First-principles data

Cs₂Ti₂Sb₂O [C2/m] was studied in PBEsol+Gutzwiller, where its DFT+Gutzwiller mass renormalization equals 1.16, its electronic specific heat coefficient per formula unit (Gutzwiller approximation) equals 19.4 mJ/(mol K²) and its RMS local magnetic moment along one axis on the most magnetic site (Gutzwiller approximation) equals 1.47 Bohr magnetons.
Ni₂H [P3̄m1] was studied in PBEsol+Gutzwiller, where its DFT+Gutzwiller mass renormalization equals 1.19, its electronic specific heat coefficient per formula unit (Gutzwiller approximation) equals 7.8 mJ/(mol K²) and its RMS local magnetic moment along one axis on the most magnetic site (Gutzwiller approximation) equals 0.97 Bohr magnetons.